Br3 Cs2 K1 in P-3m1, No. 164 by DFT (PBEsol) => energy of formation -1.88 eV per atom
Al1 As2 In2 N1 in I-4m2, No. 119 by DFT (PBEsol) => energy of formation -0.09 eV per atom
Br2 Cl2 K1 Na2 Tl1 in P2/m, No. 10 by PET-OMat-S+D3(BJ) (machine-learned potential) => energy of formation -1.76 eV per atom
ordered In0.2Ga0.4Al0.4As in I-4m2, No. 119 by DFT (r2SCAN) => energy of formation -0.50 eV per atom
Sr2IrZnC in P4/mmm by r2SCAN+SOC => energy of formation -0.25 eV per atom
ordered In0.6Al0.4As in Imm2, No. 44 by r2SCAN+D3(BJ) => energy of formation -0.46 eV per atom
ordered Sc0.25In0.5Al0.25N in P2/m, No. 10 by DFT-LDA (remark: doubtful: it includes the strain energy of another functional's geometry) => energy of formation -1.06 eV per atom
Cu1 Hf1 In1 in P6_3mc, No. 186 by mBEEF => energy of formation -0.24 eV per atom
ordered Ba0.5Ca0.5InAs0.5P0.5 in C2/m, No. 12 by DFT (r2SCAN) => energy of formation -0.83 eV per atom
Al3 Ga2 N3 P2 in R3m, No. 160 by PET-OMAD-S (machine-learned potential) => energy of formation -0.62 eV per atom
Ca1 Cd1 Cl1 I1 O2 Pb1 in Cm, No. 8 by MACE-MPA-0+D3(BJ) (machine-learned potential) => energy of formation -1.77 eV per atom
Al1 C1 In1 Sc2 in P4/mmm, No. 123 by MS2 (remark: doubtful: it includes the strain energy of another functional's geometry) => energy of formation -0.55 eV per atom
Pb2 Rb2 S3 in C2/m, No. 12 by BEEF-vdW => energy of formation -0.83 eV per atom
AgIn2SnBi in P3m1 by DFT (PBEsol) => energy of formation 0.06 eV per atom
Rh2 Ti1 Zn1 in Fm-3m, No. 225 by DFT-LDA (remark: doubtful: it includes the strain energy of another functional's geometry) => energy of formation -0.79 eV per atom
Ge2 Si2 Ta1 W1 in Cm, No. 8 by BEEF-vdW (remark: doubtful: it includes the strain energy of another functional's geometry) => energy of formation -0.16 eV per atom
Ge3N4 in P31c by DFT-LDA (remark: doubtful: it includes the strain energy of another functional's geometry) => energy of formation -0.46 eV per atom [measured: Ge3N4 (phase not stated): formation enthalpy = -15.7 kcal/mol (298 K)]
ordered InP0.4Sb0.6 in I-4m2, No. 119 by r2SCAN+D4 (remark: doubtful: it includes the strain energy of another functional's geometry) => energy of formation -0.23 eV per atom
VMnIrNi in Pmmm by DFT-LDA (remark: doubtful: it includes the strain energy of another functional's geometry) => energy of formation -0.24 eV per atom
Mn1 Ta3 in P4/mmm, No. 123 by RPA@r2SCAN => energy of formation -0.10 eV per atom
Co1 Nb1 Pt1 Si2 in I-4m2, No. 119 by DFT (PBEsol) => energy of formation -0.57 eV per atom
Mg1 Sn1 Ti2 in P4/mmm, No. 123 by revTPSS => energy of formation -0.23 eV per atom
N3 Ti2 Zr4 in Cm, No. 8 by DFT (r2SCAN) => energy of formation -1.31 eV per atom
CoNi3Ga4Ge4 in I-42m by DFT (PBEsol) => energy of formation -0.27 eV per atom
Zn4Pb2Se4TeS in Cm by rMS-RPBEl (remark: doubtful: it includes the strain energy of another functional's geometry) => energy of formation -0.44 eV per atom
Ba4 F2 O3 in C2/m, No. 12 by DFT (PBEsol) => energy of formation -2.99 eV per atom
YSb (yttrium antimonide) in P6_3/mmc, No. 194 by DFT (PBEsol) => energy of formation -1.06 eV per atom [measured: YSb (NaCl type, Fm-3m): formation enthalpy = -53 kcal/mol, or -1.15 eV/atom]
C1 La1 in I4/mmm, No. 139 by DFT-LDA => energy of formation 0.46 eV per atom
ordered Cd0.5Zn0.5S0.25Te0.75 in Amm2, No. 38 by DFT (r2SCAN) => energy of formation -0.60 eV per atom
In1 Pt1 Rh1 Sc1 in I-4m2, No. 119 by vdW-DF3-opt2 (remark: doubtful: it includes the strain energy of another functional's geometry) => energy of formation -0.90 eV per atom
ordered LaCoGe0.5Si0.5 in P4mm, No. 99 by r2SCAN+rVV10 => energy of formation -0.62 eV per atom
ordered Mg0.5Zn0.5Te in I-42d, No. 122 by DFT (r2SCAN) => energy of formation -0.80 eV per atom